Relaxed structures from a DFT study of Sn at the Σ3 (111)[1-10] symmetric tilt grain boundary (coherent twin) in fcc Ir

They can include metastable forms and reference structures, such as a clean host or a free molecule. Learned potentials proposed many of the starting structures, and made any amorphous part.

A bicrystal and its third vector (Ir143Sn), relaxed in r2SCAN:
144
Lattice="8.1564 -4.7091 0 8.1564 4.7091 0 0 0 26.6731" pbc="T T T"
Ir 6.117 -3.532 0
Ir 8.837 -3.532 0
Ir 2.04 -1.179 0
Ir 4.758 -1.177 0
Ir 7.477 -1.177 0
Ir 10.197 -1.177 0
Ir 12.916 -1.177 0
Ir 3.401 1.177 0
Ir 6.118 1.177 0
Ir 8.837 1.176 0
Ir 11.556 1.176 0
Ir 7.477 3.531 0
Ir 7.48 -4.316 2.227
Ir 3.4 -1.963 2.23
Ir 6.119 -1.963 2.228
Ir 8.838 -1.965 2.227
Ir 11.556 -1.963 2.229
Ir 2.038 0.393 2.227
Ir 4.76 0.391 2.23
Ir 7.478 0.392 2.23
Ir 10.196 0.392 2.23
Ir 12.916 0.391 2.23
Ir 6.118 2.747 2.23
Ir 8.838 2.746 2.228
Ir 4.758 -2.746 4.435
Ir 7.478 -2.748 4.438
Ir 10.196 -2.748 4.437
Ir 0.68 -0.392 4.437
Ir 3.401 -0.394 4.439
Ir 6.117 -0.394 4.435
Ir 8.837 -0.391 4.439
Ir 11.557 -0.393 4.435
Ir 14.273 -0.393 4.439
Ir 4.759 1.963 4.435
Ir 7.479 1.961 4.435
Ir 10.195 1.961 4.435
Ir 6.12 -3.534 6.657
Ir 8.837 -3.533 6.664
Ir 2.04 -1.177 6.657
Ir 4.761 -1.179 6.666
Ir 7.479 -1.178 6.657
Ir 10.195 -1.178 6.657
Ir 12.914 -1.179 6.666
Ir 3.398 1.176 6.657
Ir 6.119 1.176 6.659
Ir 8.837 1.178 6.666
Ir 11.556 1.177 6.659
Ir 7.478 3.533 6.657
Ir 7.478 -4.318 8.887
Ir 6.107 -1.956 8.867
Ir 8.838 -1.962 8.887
Ir 11.569 -1.956 8.867
Ir 2.042 0.391 8.886
Ir 4.757 0.396 8.886
Ir 7.475 0.387 8.886
Ir 10.201 0.387 8.886
Ir 12.918 0.396 8.886
Ir 6.124 2.745 8.886
Ir 8.837 2.732 8.867
Ir 11.551 2.746 8.886
Ir 4.757 -2.746 11.094
Ir 7.459 -2.737 11.074
Ir 10.216 -2.736 11.073
Ir 3.396 -0.391 11.1
Ir 6.116 -0.392 11.094
Ir 8.837 -0.397 11.1
Ir 11.559 -0.393 11.094
Ir 14.278 -0.391 11.1
Ir 4.761 1.963 11.095
Ir 7.479 1.959 11.094
Ir 10.196 1.959 11.095
Ir 8.837 4.294 11.073
Sn 8.837 -3.533 13.336
Ir 4.764 -1.181 13.336
Ir 12.911 -1.181 13.336
Ir 7.465 -1.14 13.336
Ir 10.21 -1.14 13.335
Ir 3.44 1.169 13.337
Ir 6.119 1.176 13.336
Ir 8.838 1.182 13.336
Ir 11.557 1.177 13.336
Ir 14.236 1.169 13.336
Ir 7.452 3.5 13.336
Ir 10.223 3.501 13.337
Ir 4.758 -2.746 15.577
Ir 7.459 -2.737 15.599
Ir 10.217 -2.737 15.598
Ir 3.397 -0.392 15.572
Ir 6.117 -0.393 15.577
Ir 8.838 -0.397 15.572
Ir 11.559 -0.393 15.578
Ir 14.279 -0.392 15.572
Ir 4.762 1.963 15.578
Ir 7.479 1.958 15.578
Ir 10.197 1.958 15.578
Ir 8.838 4.293 15.598
Ir 6.107 -1.956 17.806
Ir 8.838 -1.961 17.786
Ir 11.568 -1.956 17.806
Ir 2.041 0.392 17.786
Ir 4.757 0.397 17.786
Ir 7.475 0.387 17.786
Ir 10.199 0.387 17.786
Ir 12.918 0.397 17.786
Ir 15.633 0.391 17.786
Ir 6.124 2.746 17.786
Ir 8.838 2.733 17.806
Ir 11.551 2.746 17.786
Ir 6.12 -3.533 20.016
Ir 8.837 -3.532 20.009
Ir 2.041 -1.176 20.015
Ir 4.76 -1.179 20.006
Ir 7.479 -1.178 20.016
Ir 10.195 -1.178 20.016
Ir 12.914 -1.179 20.007
Ir 3.398 1.175 20.015
Ir 6.119 1.177 20.014
Ir 8.837 1.178 20.007
Ir 11.556 1.177 20.014
Ir 7.478 3.533 20.016
Ir 4.759 -2.746 22.238
Ir 7.479 -2.748 22.235
Ir 10.196 -2.748 22.235
Ir 0.681 -0.393 22.235
Ir 3.401 -0.394 22.234
Ir 6.117 -0.394 22.238
Ir 8.838 -0.391 22.234
Ir 11.558 -0.394 22.238
Ir 14.274 -0.394 22.234
Ir 4.759 1.963 22.238
Ir 7.479 1.961 22.238
Ir 10.196 1.96 22.238
Ir 7.479 -4.316 24.446
Ir 3.399 -1.962 24.443
Ir 6.118 -1.962 24.444
Ir 8.836 -1.965 24.446
Ir 11.555 -1.962 24.445
Ir 2.037 0.393 24.446
Ir 4.758 0.392 24.443
Ir 7.477 0.393 24.443
Ir 10.196 0.393 24.443
Ir 12.915 0.392 24.443
Ir 6.117 2.747 24.443
Ir 8.837 2.747 24.445

A bicrystal and its third vector (Ir59Sn), relaxed in r2SCAN:
60
Lattice="4.0782 2.3546 0.0001 -5.4376 4.7091 0 0.0001 0.0003 26.7318" pbc="T T T"
Ir 0.68 1.177 0.001
Ir -3.397 3.532 0
Ir -0.68 3.532 0.001
Ir 2.04 3.532 0
Ir -2.037 5.887 0.001
Ir -2.037 2.748 2.23
Ir 0.681 2.748 2.231
Ir 3.401 2.748 2.224
Ir -3.396 5.103 2.231
Ir -0.678 5.103 2.23
Ir -0.676 1.963 4.439
Ir 2.041 1.963 4.44
Ir -4.755 4.319 4.439
Ir -2.038 4.317 4.435
Ir 0.681 4.317 4.434
Ir 0.68 1.177 6.67
Ir -3.394 3.532 6.663
Ir -0.677 3.536 6.662
Ir 2.042 3.532 6.655
Ir -2.038 5.888 6.656
Ir 0.686 2.748 8.889
Ir -2.051 2.751 8.871
Ir 3.411 2.754 8.875
Ir -3.395 5.106 8.889
Ir -0.682 5.089 8.871
Ir -0.698 1.974 11.084
Ir 2.062 1.975 11.085
Ir -4.757 4.294 11.083
Ir -2.044 4.32 11.101
Ir 0.681 4.31 11.101
Sn 0.671 1.171 13.366
Ir -3.349 3.492 13.366
Ir 2.011 3.549 13.365
Ir -0.689 3.593 13.366
Ir -2.038 5.852 13.367
Ir -0.698 1.974 15.648
Ir 2.063 1.975 15.647
Ir -4.756 4.294 15.649
Ir -2.043 4.32 15.631
Ir 0.681 4.31 15.631
Ir 0.686 2.747 17.843
Ir -3.395 5.106 17.843
Ir -2.051 2.751 17.861
Ir 3.412 2.754 17.857
Ir -0.682 5.089 17.861
Ir 0.68 1.177 20.063
Ir -3.394 3.531 20.069
Ir -0.677 3.536 20.07
Ir 2.042 3.532 20.077
Ir -2.038 5.888 20.077
Ir -0.676 1.964 22.293
Ir 2.041 1.963 22.292
Ir -4.755 4.319 22.293
Ir -2.038 4.318 22.298
Ir 0.682 4.318 22.298
Ir -2.036 2.748 24.503
Ir 0.682 2.748 24.502
Ir 3.401 2.748 24.508
Ir -3.396 5.103 24.501
Ir -0.677 5.103 24.502

A bicrystal and its third vector (Ir35Sn), relaxed in r2SCAN:
36
Lattice="4.0782 -2.3546 0 4.0782 2.3546 0 0 0 26.7788" pbc="T T T"
Ir 2.04 -1.175 0.001
Ir 4.759 -1.175 0
Ir 3.4 1.179 0
Ir 3.402 -1.959 2.229
Ir 2.037 0.396 2.23
Ir 4.759 0.391 2.23
Ir 0.68 -0.387 4.439
Ir 3.403 -0.393 4.439
Ir 6.114 -0.393 4.439
Ir 2.039 -1.176 6.651
Ir 4.758 -1.176 6.686
Ir 3.399 1.179 6.651
Ir 3.402 -1.959 8.877
Ir 2.035 0.396 8.877
Ir 4.758 0.39 8.877
Ir 3.38 -0.381 11.095
Ir 6.134 -0.381 11.095
Ir 4.757 1.943 11.095
Ir 2.039 -1.176 13.39
Sn 4.757 -1.176 13.389
Ir 3.398 1.179 13.39
Ir 3.381 -0.381 15.684
Ir 6.134 -0.381 15.684
Ir 4.757 1.944 15.685
Ir 3.402 -1.959 17.902
Ir 2.036 0.396 17.902
Ir 4.758 0.39 17.902
Ir 2.039 -1.176 20.129
Ir 4.758 -1.176 20.093
Ir 3.399 1.179 20.129
Ir 0.68 -0.387 22.341
Ir 3.403 -0.393 22.341
Ir 6.114 -0.393 22.341
Ir 3.402 -1.959 24.55
Ir 2.038 0.396 24.55
Ir 4.759 0.391 24.55
